## Fd-3m Si(110) on P-4m2 AlGaAs2(100) [zincblende (110)], fit 2
r²SCAN+rVV10 with dielectric-dependent hybrid r²SCAN band edges results
remark: not checked against measurements
Ev(Si) - Ev(AlGaAs₂): 0.20 eV
Ec(Si) - Ec(AlGaAs₂): -0.54 eV

## tetragonal Ga₂AsP(112) [zincblende (110)]/tetragonal CuGaSe₂(110) heterojunction, coincidence cell 2
HSE06 results
remark: not checked against measurements
Ev(Ga₂AsP) - Ev(CuGaSe₂): 0.08 eV
Ec(Ga₂AsP) - Ec(CuGaSe₂): 0.47 eV

## orthorhombic Sr₂SnS₄(100)/cubic LaAlO₃(110) heterojunction
r²SCAN+rVV10 with HSE06 band edges results
Ev(Sr₂SnS₄) - Ev(LaAlO₃): -0.18 eV
Ec(Sr₂SnS₄) - Ec(LaAlO₃): -1.47 eV

## cubic CdSe(100)/cubic GaSb(100) heterojunction, coincidence cell 2
r²SCAN+rVV10 with HSE06 band edges results
Ev(CdSe) - Ev(GaSb): -1.14 eV